First-principles data

Compound	Space group	Case	Method	Remark	Calculated band-gap energy [eV]	experiment
Ca₅Ag₄Zn(101) surface	#123	7.2 Å slab	HSEsol	-	0.0	-
Eu₂PI	#166	-	HSE	doubtful	0.4	-
Ba₃V₂O₈ (barium orthovanadate)	#166	-	r²SCAN	-	4.1	optical gap = 4.0 eV (rhombohedral, fundamental absorption boundary, optical absorption)
CaHfV₂O₈(100) surface	#119	10.5 Å slab	r²SCAN	-	2.8	-